Simulation summary

r²SCAN gives a 2D form of ordered ZrSeTe$_{0.75}$S$_{0.25}$ (remark: doubtful: it includes the strain energy of another functional's geometry) a mixing energy relative to isostructural ZrSeTe and ZrSeS sheets of 3.998 meV per atom.
PBE gives a 2D form of ordered ZrSeTe$_{0.5}$S$_{0.5}$ (remark: doubtful: it includes the strain energy of another functional's geometry) a mixing energy relative to isostructural ZrSeTe and ZrSeS sheets of 4.876 meV per atom.